Simulation summary

HfTa₇WCu [P4/nmm]
functional: r2SCAN
total magnetic moment per atom: 0.0 Bohr magnetons per atom